Simulation summary

| Compound | Space group | Case | Functional | Remark | Result |
|---|---|---|---|---|---|
| gaseous VMe3⁻ | - | quartet, anion of: trimethylvanadium | ωB97X-D3(BJ) | - | ZPE correction 2.719 eV |
| Al3Zr4 | P6/mmm | r2SCAN lattice parameters and atomic positions | LAK + Boltzmann transport with a constant mean free path | the same calculation in r2SCAN missed its lab check; may not be converged | 295 K Hall concentration (unsigned, from the mean Hall coefficient) 2.88 ×10²² cm⁻³; μ_Hall/ℓ (T = 295 K, MFP ℓ in nm) 1.17 cm²/Vs |